[PBE0-D3(BJ)] gaseous PF2: distance from the central P to the ligand F atom = 1.585 Å, IAO partial charge of the central P atom = 0.98 e, QTAIM charge on the central P = 1.62 e